Calculated properties

α-cristobalite SiO₂(101) at a hydroxyl coverage of 4.9 nm⁻² (one OH per silanol Si), reaction O-H* + SiH3Me → O-SiH2Me* + H2 (first ligand exchange), 1.63 nm² supercell by HSE06-D3(BJ)//r2SCAN+rVV10 with a CCSD(T) cluster correction (remark: not checked against measurements) → ΔE_ads of the pre-reaction complex (negative when bound) -0.35 eV, reaction energy after byproduct desorption, relative to the separated reactants -1.03 eV, net energy change for adsorption plus surface reaction, starting from separated reactants and excluding product desorption -1.08 eV, volatile by-product desorption energy 0.05 eV
H-terminated Si(001)-(2×1), reaction Si(SiH3)4(g) + H* → Si(SiH3)3* + SiH4(g) (exchange with a surface group; the two bonds swap partners) at a surface Si atom, 2.36 nm² supercell by HSE06-D3(BJ)//r2SCAN+rVV10 with a CCSD(T) cluster correction (remark: not checked against measurements) → ΔE_ads of the pre-reaction complex (negative when bound) -0.71 eV, reaction energy after byproduct desorption, relative to the separated reactants -0.81 eV, net energy change for adsorption plus surface reaction, starting from separated reactants and excluding product desorption -0.84 eV, volatile by-product desorption energy 0.03 eV